{"compound": "Pt₈Sc₂As", "space_group": "P4/mmm", "system": "neutral platinum vacancy defect (site 3 of 3), 33-atom cell, from the pure elements", "method": "BEEF-vdW", "remark": "doubtful: it includes the strain energy of another functional's geometry", "formation energy [eV]": 0.90}
{"compound": "AlZn₂Ag₄", "space_group": "Cmmm", "system": "neutral zinc on the aluminum site, 28-atom cell, from the pure elements", "method": "PET-OMat-S (machine-learned potential)", "formation energy [eV]": 0.14}
{"compound": "ScBa₂P₂", "space_group": "C2/c", "system": "neutral nitrogen interstitial, 30-atom cell, from the pure elements", "method": "BLYP", "remark": "doubtful: it includes the strain energy of another functional's geometry", "formation energy [eV]": -1.18}
{"compound": "ZnPb₅S₅Te", "space_group": "P1", "system": "neutral hydrogen interstitial, 24-atom cell, from the pure elements", "method": "PET-MAD-S 1.6 (machine-learned potential)", "formation energy [eV]": 0.82}